DFT results

AuAs (space group P21/m), on the lattice of AuSb by HSE06 → calculated E$_{gap}$ 0.00 eV
BaB$_2$HfO$_6$ (space group R$\bar{3}$, #148), uniaxially strained by +1% along [11$\bar{2}$0] by LAK → calculated E$_{gap}$ 5.53 eV
PbSi$_2$Ge$_3$ (space group P3m1, #156) by HISS+SOC → calculated E$_{gap}$ 0.00 eV
ScPdZn (space group Cmcm, #63) by WC → calculated E$_{gap}$ 0.00 eV